When the AlAu₃In (010) surface (space group P2₁/m, No. 11) (thickness t = 8.5 Å) is calculated with r2SCAN, the vacuum work function is 4.50 eV.

When the C₂Nb₂Ti (110) surface (space group C2/c, No. 15) (thickness t = 17.8 Å) is calculated with SG4, the vacuum work function is 3.48 eV.

When the AuCoHf₂ (010) surface (space group P2₁/m, No. 11) (thickness t = 4.2 Å) is calculated with HSE06, the vacuum work function is 4.16 eV.

When a thin (001)-oriented layer of In₄LaRu (about 15 Å thick, orientation given in the ordered crystal's axes, with aluminum in place of the outermost indium) is calculated with optB88-vdW, the vacuum work function is 3.40 eV.

We ran PBEsol on the (100) surface of VBiO3 (space group Pnma) (5.6 Å film) and found that its vacuum work function is 3.61 eV.

When the (101) surface of Ti2Ni (space group I4/mmm) (14.2 Å film) is calculated with HSE06, the vacuum work function is 3.13 eV.

When the Hf₂RhZn (110) surface (space group P4/mmm, No. 123) (thickness t = 4.6 Å) is calculated with r2SCAN, the vacuum work function is 4.29 eV.

We ran PBEsol on the CrV₅ (101̄0) surface (space group P6₃/mmc, No. 194) (thickness t = 8.5 Å) and found that its vacuum work function is 4.37 eV.

We ran WC on the (110) surface of MgYAu2 (space group P4/mmm) (9.6 Å film) and found that its vacuum work function is 3.51 eV.

We ran r2SCAN on the PdRuZr₂ (110) surface (space group P4/mmm, No. 123) (thickness t = 9.1 Å) and found that its vacuum work function is 3.97 eV.

When the (110) surface of WMo2Cr (space group P4mm) (6.5 Å film) is calculated with r²SCAN+rVV10, the vacuum work function is 4.87 eV.

When a thin (110)-oriented layer of Au₂MgMn (thickness: approx. 9 Å) is calculated with PBEsol, the vacuum work function is 4.24 eV.

When the TaVW₄ (110) surface (space group P4/mmm, No. 123) (thickness t = 8.9 Å) is calculated with HSE12+SOC, the vacuum work function is 4.88 eV.

When the CoIr₅Rh₄ (110) surface (space group P4/mmm, No. 123) (thickness t = 7.6 Å) is calculated with HSE06 (remark: doubtful), the vacuum work function is 5.19 eV.

We ran mBEEF on a thin (100)-oriented layer of PdSb₂Zr (about 8 Å thick, orientation given in the ordered crystal's axes, with bismuth in place of the outermost antimony) and found that its vacuum work function is 4.26 eV.

When the (001) surface of CeSb (space group Fm-3m) (12.5 Å film) is calculated with optPBE-vdW, the vacuum work function is 3.82 eV.

We ran HSE06 on a (110) film of ScZr4N5 (about 10 Å thick ({210} on the underlying cubic axes)) and found that its vacuum work function is 2.22 eV.

We ran HSE06 on the C₅HfNb₂Ta₂ (001) surface (space group C2/m, No. 12) (thickness t = 10.0 Å) and found that its vacuum work function is 3.72 eV.

When the (11-20) surface of LaAuSi (space group P-6m2) (6.5 Å film) is calculated with r2SCAN, the vacuum work function is 3.71 eV.

We ran PBEsol on the AgMg₂Y (110) surface (space group F4̄3m, No. 216) (thickness t = 7.4 Å) and found that its vacuum work function is 3.62 eV.

When a thin (111)-oriented layer of RhSr₂ (approx. thickness 8 Å, La instead of the outermost Sr) is calculated with MS-B86bl, the vacuum work function is 2.38 eV.

When the Mn₂Pd₃ (001) surface (space group I4/mmm, No. 139) (thickness t = 15.5 Å) is calculated with r2SCAN (remark: not the ground state), the vacuum work function is 4.56 eV.

When the (100) surface of U2W (space group I4/mmm) (6.8 Å film) is calculated with PBEsol, the vacuum work function is 3.64 eV.

We ran r²SCAN+SOC on the (10-10) surface of La3PdGa3Ge2 (space group P-62m) (12.5 Å film) and found that its vacuum work function is 2.51 eV.